First-principles data

| Crystal | Space group | Case | Method | Remark | Equilibrium Ea for interstitial diffusion from the ground-state site, Ir-rich [eV] | Equilibrium Ea for interstitial diffusion from the ground-state site, O-rich [eV] |
|---|---|---|---|---|---|---|
| IrO2 | P42/mnm | dissolved Co, rich limits set by the pure elements or spontaneous vacancies, ignoring other compounds | optB86b-vdW on r2SCAN geometries | not checked against measurements | 3.42 | 6.26 |